Q: What does ωB97X-D3(BJ) give for gaseous OsF2⁺ (sextet, cation of: osmium difluoride)?
A: The Os-F distance (center to ligand) is 1.838 Å and the F-Os-F angle is 180 degrees.